Simulation summary

Formula, Case, Functional, Remark, "log10 k∞ (s⁻¹), upper bound, 200 °C", "log10 k∞ (s⁻¹), upper bound, 300 °C", "log10 k∞ (s⁻¹), upper bound, 400 °C"
gas-phase reaction BHCl2 → BCl2 + H, -, a collision-limit estimate on r2SCAN-D4//PBE0-D3(BJ), not checked against measurements, -29.0, -21.0, -15.4
gas-phase reaction [ZnH(OEt)]2 → 2 ZnH(OEt), -, a collision-limit estimate on r2SCAN-D4//PBE0-D3(BJ), not checked against measurements, 1.1, 4.2, 6.4
gas-phase reaction SiH3(NSi2H6) → SiH2(NSi2H6) + H, NSi2H6: disilylamido, a collision-limit estimate on ωB97M(2)//PBE0-D3(BJ), not checked against measurements, -24.9, -17.4, -12.2
the gas-phase reaction MoCl3(NH2)2 → MoCl2(NH2)2 + Cl, -, a collision-limit estimate on PBE0-D3(BJ), not checked against measurements, -13.2, -7.8, -4.0
gas-phase reaction TaF5(NMe3) → TaF5 + NMe3, -, a collision-limit estimate on r2SCAN-D4//PBE0-D3(BJ), not checked against measurements, 3.6, 6.0, 7.8
gas-phase reaction BiH2(NHtBu) → BiH2 + NHtBu, -, a collision-limit estimate on ωB97M(2)//PBE0-D3(BJ), not checked against measurements, -2.9, 0.9, 3.5
gas-phase reaction GaMe(NMe2)2 → Ga(NMe2)2 + Me, -, a collision-limit estimate on r2SCAN-D4//PBE0-D3(BJ), not checked against measurements, -14.1, -8.5, -4.6
gas-phase reaction Ge(NMe2)3(OiPr) → Ge(NMe2)3 + OiPr, -, a collision-limit estimate on ωB97M(2)//PBE0-D3(BJ), not checked against measurements, -23.2, -15.6, -10.3
the gas-phase reaction FeCpH(CO)2 → FeCpH(CO) + CO, -, a collision-limit estimate on r2SCAN-D4//PBE0-D3(BJ), not checked against measurements, -5.2, -0.9, 2.1
gas-phase reaction GeH3(OMe) → GeH2(OMe) + H, -, a collision-limit estimate on ωB97M-V//PBE0-D3(BJ), not checked against measurements, -20.8, -14.2, -9.5
gas-phase reaction GeBr4 → GeBr3 + Br, -, a collision-limit estimate on CCSD(T)//PBE0-D3(BJ), not checked against measurements, -15.6, -9.8, -5.7
gas-phase reaction [GaMe2(NEtMe)]2 → 2 GaMe2(NEtMe), -, a collision-limit estimate on PBE0-D3(BJ), not checked against measurements, 1.7, 5.0, 7.3